diffusion of the interstitial H along the coherent interface of C54 TiSi2(001) with O-terminated α-quartz SiO2(0001), surface unit cell ratio 1:1, rotation angle 0.1°, SiO₂ strain -2.9% and -3.4%, axis convention a < b < c / DFT-r2SCAN (remark: this method missed its lab check; an idealized interface) / defect formation energy at the boundary minus that of the same defect in bulk TiSi₂: -0.58 eV